Simulation summary

| Crystal | Symmetry | Case | Method | Remark | E_surf [J/m2] |
|---|---|---|---|---|---|
| Ca3FeN3 | Cmcm | (0 0 1) surface, 12.4 Å thick film | DFT (r2SCAN) | - | 0.9 |
| Ti3Zn2O | P4132 | (0 0 1) surface, 10.1 Å thick film | PET-MAD-S 1.6 (machine-learned potential) | - | 2.2 |
| Ti10Sn7 | P-31m | (10-10) surface, 14.1 Å thick film | DFT (r2SCAN) | - | 1.6 |
| CaMgZn2Al | I-4m2 | (1 0 0) surface, 8.4 Å thick film | hybrid DFT (HSE06) | doubtful: it includes the strain energy of another functional's geometry | 0.9 |
| Ag6Al | C2/m | (0 0 1) surface, 12.6 Å thick film | vdW-DF2 | doubtful: it includes the strain energy of another functional's geometry | 0.8 |
| HfTiMoNi | P4mm | (1 1 0) surface, 11.2 Å thick film | DFT-PBEsol | - | 2.3 |
| NbW2AlN4 | P3m1 | (11-20) surface, 6.0 Å thick film | DFT-PBEsol | - | 1.6 |
| CuAuSn | F-43m | (110) surface, 4.3 Å film | PET-MAD-S 1.6 (machine-learned potential) | - | 0.9 |
| Ni3Ge2 | R-3m | (0001) surface, 6.1 Å thick film | PET-OMat-S (machine-learned potential) | - | 1.2 |
| TiRh5 | Cmmm | (1 0 0) surface, 7.6 Å thick film | vdW-DF3-opt1 | doubtful: it includes the strain energy of another functional's geometry | 2.8 |
| ScAl2Si2 | P-3m1 | (0001) surface, 12.3 Å film | MS2 | doubtful: it includes the strain energy of another functional's geometry | 1.0 |
| SrAu2ZnSn | I-4m2 | (100) surface, 11.0 Å film | r2SCAN+SOC | doubtful: it includes the strain energy of another functional's geometry | 0.8 |
| Ba2PtAl2 | R-3m | (11-20) surface, 4.3 Å film | DFT-PBEsol | - | 0.7 |
| TaCu2Al | P4mm | (1 1 0) surface, 6.0 Å thick film | hybrid DFT (HSE06) | doubtful: it includes the strain energy of another functional's geometry | 2.1 |
| MgCd3S2Se2 | R3m | (11-20) surface, 6.3 Å film | hybrid DFT (HSE06) | - | 0.4 |
| Sr3As2 | Immm | (1 0 0) surface, 6.8 Å thick film | PET-OMAD-S (machine-learned potential) | - | 0.7 |
| Si2C | I-4m2 | (1 0 0) surface, 4.9 Å thick film | Tersoff (force field) | - | 1.7 |
| pyrite-type LiO2 | - | (0 0 1) surface, 4.8 Å thick film | DFT (r2SCAN) | doubtful: the cells may be in different spin or electronic states, so their differences needn't come from the stated change | 0.1 |
| MgNbPt2 | P4/mmm | (1 1 0) surface, 6.1 Å thick film | DFT (r2SCAN) | - | 2.0 |
| TiRhPtAu | I-4m2 | (100) surface, 11.9 Å film | r2SCAN+SOC | doubtful: it includes the strain energy of another functional's geometry | 2.2 |
| RbSnCl2I | P21/m | (001) surface, 8.2 Å film | r2SCAN+D3(BJ)-ATM | - | 0.1 |
| Ge2Te3 | R-3m | (11-20) surface, 6.1 Å thick film | WC | doubtful: it includes the strain energy of another functional's geometry | 0.4 |
| Tl2Cu2HfS4 | C2/m | (0 1 0) surface, 3.7 Å thick film | PET-MAD-S 1.6 (machine-learned potential) | - | 0.4 |
| AgCu3 | P4/nmm | (100) surface, 8.2 Å film | DFT-PBEsol | - | 1.6 |